{"compound": "β-Si3N4(0001) with mixed NH2 (6.0 per nm²) and NH (6.0 per nm²) termination", "system": "reaction N-H* + Ta(NMe2)5 → N-Ta(NMe2)4* + HNMe2 (first ligand exchange), surface cell area 1.50 nm²", "method": "r2SCAN+rVV10", "Ta–N distance for the bond formed in the reaction, in the product [angstrom]": 1.99}
{"compound": "silanol-terminated SiO2(101) in the α-cristobalite structure, αOH = 4.9 OH/nm² (single silanols only)", "system": "reaction O-TaCl4* + NH3 → O-TaCl3(NH2)* + HCl (co-reactant's ligand exchange; following O-H* + TaCl5 → O-TaCl4* + HCl; the grafted Ta is bonded to one O and one OH of the surface), surface cell area 1.63 nm²", "method": "r2SCAN+rVV10", "Ta–N distance for the bond formed in the reaction, in the product [angstrom]": 1.92, "H–O distance for the bond formed in the reaction, in the product [angstrom]": 0.96}